clean C54 TiSi₂(001) surface, surface Ti atom (bonded to 8 Si, and to N of the adsorbate; 0.1 Å above the adsorbate-free surface's top heavy atom; one of 2 alike) beside reacted SiH2(NHtBu)2 (split into C8H21N2Si (on Si and Ti) and H (on Si)), coverage 0.64 × 10¹⁴ cm⁻²
functional: r²SCAN+rVV10
remark: the thin slab distorts; the surface is metastable, as it has a lower form; other products may be lower
minimum Ti–Si bond length: 2.58 Å
distance from Ti to its farthest bonded Si neighbor: 3.00 Å
titanium–nitrogen bond distance to the adsorbate: 2.39 Å